Computed values

At the RPBE ΔSCF on r2SCAN+rVV10 geometries level, a surface Ru atom (bonded to 9 Ru, and to F of the adsorbate; level with the adsorbate-free surface's top heavy atom) beside intact adsorbed CF2 on uncovered (0001) face of ruthenium (adsorption density 0.99 nm⁻²) (remark: its lab check passed, but had no case like this) shows a Ru 3d5/2 core-level binding energy relative to EF (calibrated against one experimental peak) of 279.68 eV and a XPS chemical shift of Ru 3d5/2 from the substrate component of -0.31 eV.
At the PBEsol ΔSCF on r2SCAN+rVV10 geometries level, a surface Ru atom (bonded to 6 Al and 4 Ru, and to Cl of the adsorbate; 0.1 Å above the adsorbate-free surface's top heavy atom; one of 2 alike) beside reacted SiCl2 (split into ClSi (on Al and Ru) and Cl (on Al and Ru)) on pristine RuAl(110) (adsorption density 1.00 nm⁻²) (remark: its lab check passed, but had no case like this; its calibration, in a metal, may not carry over; other products may be lower) shows a Ru 3d5/2 core-level binding energy relative to EF (calibrated against one experimental peak) of 278.68 eV.
According to r2SCAN ΔSCF on r2SCAN+rVV10 geometries, a Ru atom (in C10H9Ru; bonded to 10 C) of reacted RuCp2 (split into C10H9Ru (on Co) and H (on Co)) on bare Co(0001) (coverage 1.19 per nm²) (remark: its lab check passed, but had no case like this; its calibration, in a metal, may not carry over; other products may be lower; less sure for a transition metal in a compound) has a Ru 3d5/2 core-level binding energy relative to EF (calibrated against one experimental peak) of 280.52 eV.